{"formula": "Ba2VPO7", "sg": "Cm, no. 8", "case": "neutral oxygen monovacancy (site 2 of 5), 33-atom supercell", "xc": "DFT-r2SCAN", "calculated largest E_g near the Fermi energy [eV]": 2.840, "calculated energy gap between occupied and unoccupied states [eV]": 2.840}
{"formula": "TaRu2RhAl2 intermetallic", "sg": "P4mm, no. 99", "case": "neutral rhodium on the ruthenium site (site 2 of 4), 48-atom supercell", "xc": "r²SCAN+SOC", "N(E) within ~0.4 eV of E_F [states/eV per atom]": 0.527}
{"formula": "Sc9Al3O2 (scandium aluminum oxide)", "sg": "P-3m1, no. 164", "xc": "DFT-PBEsol", "length of lattice vector a [Å]": 6.166, "length of lattice vector c [Å]": 7.558}
{"formula": "Ni2GeSi", "sg": "Pmc21", "xc": "DFT (LDA)", "N(E) within ~0.2 eV of E_F [states/eV per atom]": 0.298}
{"formula": "Sc5SiS4", "sg": "I4/m, no. 87", "xc": "AM05", "remark": "doubtful: it includes the strain energy of another functional's geometry", "enthalpy of formation [eV atom⁻¹]": -1.67}
{"formula": "ScAl5As5Se", "sg": "P1, no. 1", "xc": "SOGGA", "enthalpy of formation [eV atom⁻¹]": -0.44}
{"formula": "Ta3W4N7 (tantalum tungsten nitride)", "sg": "P-6m2, no. 187", "case": "tin replacing tungsten (site 1 of 2), 25% Sn doping", "xc": "DFT-r2SCAN", "length of lattice vector a [Å]": 2.931, "length of lattice vector c [Å]": 21.13, "average bond length at the dopant site (6 nearest neighbors) [Å]": 2.693, "change in average atomic volume [%]": 7.662}
{"formula": "Mg2Al2S3Te2", "sg": "P-3m1, no. 164", "xc": "PET-MAD-S 1.6+D3(BJ) (machine-learned potential)", "B_0 [GPa]": 37}
{"formula": "Zr3CAs", "sg": "Cmcm, no. 63", "case": "phosphorus replacing arsenic, 1-in-6 replacement", "xc": "DFT-r2SCAN", "N(E) within ~0.4 eV of E_F [states/eV per atom]": 0.400}
{"formula": "Y3AlC3 (yttrium aluminum carbide)", "sg": "Pmma, no. 51", "case": "oxygen replacing carbon (next to 1 Al), 1-in-12 replacement", "xc": "DFT (LDA)", "N(E) within ~0.4 eV of E_F [states/eV per atom]": 0.319}
{"formula": "AgPd5Al intermetallic", "sg": "P1, no. 1", "xc": "DFT-PBEsol", "N(E) within ~0.4 eV of E_F [states/eV per atom]": 0.682, "ΔE_mix vs. R-3 Ag6Al and R-3 Pd6Al [meV/atom]": -25.84}
{"formula": "InGaAsSb(110) surface", "sg": "P4mm, no. 99", "case": "8.1 Å thick film", "xc": "DFT (LDA)", "E_surf [J/m²]": 0.39}
{"formula": "chalcopyrite silver indium selenide", "case": "lutetium replacing silver, 1-in-8 replacement", "xc": "DFT-r2SCAN", "length of lattice vector a [Å]": 6.176, "length of lattice vector c [Å]": 12.12, "average bond length at the dopant site (4 nearest neighbors) [Å]": 2.687, "change in average atomic volume [%]": 3.000}
{"formula": "Ga2SSeTe(010) surface", "sg": "Cm, no. 8", "case": "5.8 Å thick film", "xc": "DFT (LDA)", "remark": "doubtful: it includes the strain energy of another functional's geometry", "E_surf [J/m²]": 0.57}
{"formula": "LuNi4Cd intermetallic", "sg": "F-43m, no. 216", "case": "neutral lutetium monovacancy, 24-atom supercell", "xc": "DFT-PBEsol", "N(E) within ~0.4 eV of E_F [states/eV per atom]": 1.088}
{"formula": "Pt3Cu5", "sg": "Cmmm", "case": "Cd substituting for Cu (site 1 of 3), 1 in 20", "xc": "EV93", "N(E) within ~0.4 eV of E_F [states/eV per atom]": 0.649}
{"formula": "Ti3Ga2N (titanium gallium nitride)", "sg": "P4_132, no. 213", "case": "neutral gallium monovacancy, 24-atom supercell", "xc": "vdW-DF", "N(E) within ~0.4 eV of E_F [states/eV per atom]": 0.853}
{"formula": "HfSeH2", "sg": "R-3m, no. 166", "case": "free-standing 2D crystal, thickness 1 layer", "xc": "r²SCAN+D3(BJ)", "CBM effective mass [m_e]": 1.04}
{"formula": "YNbIr2Sb2", "sg": "Pmn21", "case": "(010) surface, 9.0 Å film", "xc": "DFT (LDA)", "E_vac − E_CBM [eV]": 3.27}
{"formula": "Y2CuSe", "sg": "R-3m", "xc": "DFT-HSE06", "N(E) within ~0.4 eV of E_F [states/eV per atom]": 0.597}
{"formula": "Be2SnSiP4", "sg": "I-4, no. 82", "xc": "r²SCAN+rVV10", "enthalpy of formation [eV atom⁻¹]": -0.36}
{"formula": "HfSnS4", "sg": "Pmc21", "xc": "TASK", "hole effective mass (harmonic mean over directions) [m_e]": 1.009}
{"formula": "half-Heusler HoPdBi(110) surface", "case": "4.7 Å thick film", "xc": "DFT-r2SCAN", "N(E) within ~0.2 eV of E_F [states/eV per atom]": 1.243, "near-E_F spin polarization [%]": -65.28, "maximum spin magnetic moment on a single atom [Bohr magnetons]": 3.727}
{"formula": "Rb2Mo3As3 (rubidium molybdenum arsenide)", "sg": "P-6m2, no. 187", "case": "neutral molybdenum on the arsenic site (site 1 of 2), 32-atom simulation cell, with respect to the elemental phases", "xc": "DFT-r2SCAN", "formation enthalpy [eV]": 4.21}